Simulation summary

According to r2SCAN, the 99Ru Mössbauer spectrum of YSc₂Ru (space group Immm) has an isomer shift against Ru metal (Ru) of 0.04 mm/s, a quadrupole coupling (Ru) of 0.64 mm/s, a field gradient Vzz (Ru) of 8.24 ×10²¹ V/m² and a field gradient's asymmetry (Ru) of 0.69. According to r2SCAN, the 99Ru Mössbauer spectrum of Sr3Ru2Sn7 (space group Cmmm) has an isomer shift against Ru metal (Ru) of -0.49 mm/s, a quadrupole coupling (Ru) of -0.20 mm/s, a field gradient Vzz (Ru) of -2.52 ×10²¹ V/m² and a field gradient's asymmetry (Ru) of 0.79. At the r2SCAN level, the 99Ru Mössbauer spectrum of CaRuCu (space group Imma) shows an isomer shift against Ru metal (Ru) of 0.10 mm/s, a quadrupole coupling (Ru) of 1.25 mm/s, a field gradient Vzz (Ru) of 16.1 ×10²¹ V/m² and a field gradient's asymmetry (Ru) of 0.07. According to r2SCAN+rVV10, the 99Ru Mössbauer spectrum of LiTlRuCl₆ (space group P312) has an isomer shift against Ru metal (Ru) of -0.42 mm/s, a quadrupole coupling (Ru) of -1.57 mm/s, a field gradient Vzz (Ru) of -20.2 ×10²¹ V/m² and a field gradient's asymmetry (Ru) of 0.00. At the r2SCAN level, the 99Ru Mössbauer spectrum of BiRuO4 (space group P21/c) shows an isomer shift against Ru metal (Ru) of -0.01 mm/s, a quadrupole coupling (Ru) of 0.30 mm/s, a field gradient Vzz (Ru) of 3.93 ×10²¹ V/m² and a field gradient's asymmetry (Ru) of 0.79. At the r2SCAN level, the 99Ru Mössbauer spectrum of Cs2CaRuH6 (space group P-3m1) shows an isomer shift against Ru metal (Ru) of -0.31 mm/s, a quadrupole coupling (Ru) of 0.26 mm/s, a field gradient Vzz (Ru) of 3.40 ×10²¹ V/m² and a field gradient's asymmetry (Ru) of 0.00. At the r2SCAN level, the 99Ru Mössbauer spectrum of Hf₆RuGa₂ (space group P-62m) shows an isomer shift against Ru metal (Ru) of 0.19 mm/s, a quadrupole coupling (Ru) of 1.25 mm/s, a field gradient Vzz (Ru) of 16.2 ×10²¹ V/m² and a field gradient's asymmetry (Ru) of 0.00. At the r2SCAN level, the 99Ru Mössbauer spectrum of TaRuAu (space group I4mm) shows an isomer shift against Ru metal (Ru) of -0.28 mm/s, a quadrupole coupling (Ru) of -1.33 mm/s, a field gradient Vzz (Ru) of -17.1 ×10²¹ V/m² and a field gradient's asymmetry (Ru) of 0.00. At the r2SCAN level, the 99Ru Mössbauer spectrum of HfTi₄Ru (space group C2/m) shows an isomer shift against Ru metal (Ru) of 0.18 mm/s, a quadrupole coupling (Ru) of 0.37 mm/s, a field gradient Vzz (Ru) of 4.83 ×10²¹ V/m² and a field gradient's asymmetry (Ru) of 0.82. According to r2SCAN, the 99Ru Mössbauer spectrum of Lu2RuRh (space group Fm-3m) has an isomer shift against Ru metal (Ru) of -0.26 mm/s and a quadrupole coupling (Ru) of 0.00 mm/s. At the r2SCAN level, the 99Ru Mössbauer spectrum of WCo₂RuP₄ (space group P-6m2) shows an isomer shift against Ru metal (Ru) of -0.43 mm/s, a quadrupole coupling (Ru) of -0.27 mm/s, a field gradient Vzz (Ru) of -3.54 ×10²¹ V/m² and a field gradient's asymmetry (Ru) of 0.00. At the r2SCAN level, the 99Ru Mössbauer spectrum of TaRu2Pd (space group P4/mmm) shows an isomer shift against Ru metal (Ru) of -0.06 mm/s, a quadrupole coupling (Ru) of -0.08 mm/s, a field gradient Vzz (Ru) of -1.08 ×10²¹ V/m² and a field gradient's asymmetry (Ru) of 0.73. According to r2SCAN, the 99Ru Mössbauer spectrum of Y₂Ru₃Ir (space group P6₃/mmc) has an isomer shift against Ru metal (Ru) of 0.14 mm/s, a quadrupole coupling (Ru) of 0.10 mm/s, a field gradient Vzz (Ru) of 1.26 ×10²¹ V/m² and a field gradient's asymmetry (Ru) of 0.92. According to r2SCAN, the 99Ru Mössbauer spectrum of ScRuRhSi₂ (space group I-4m2) has an isomer shift against Ru metal (Ru) of -0.28 mm/s, a quadrupole coupling (Ru) of 0.20 mm/s, a field gradient Vzz (Ru) of 2.60 ×10²¹ V/m² and a field gradient's asymmetry (Ru) of 0.00. At the r2SCAN level, the 99Ru Mössbauer spectrum of LaRuIn₄ (space group Cmcm) shows an isomer shift against Ru metal (Ru) of -0.49 mm/s, a quadrupole coupling (Ru) of -0.26 mm/s, a field gradient Vzz (Ru) of -3.39 ×10²¹ V/m² and a field gradient's asymmetry (Ru) of 0.82. At the r2SCAN level, the 99Ru Mössbauer spectrum of LaMgRuIn3 (space group Pmma) shows an isomer shift against Ru metal (Ru) of -0.52 mm/s, a quadrupole coupling (Ru) of 0.89 mm/s, a field gradient Vzz (Ru) of 11.5 ×10²¹ V/m² and a field gradient's asymmetry (Ru) of 0.12.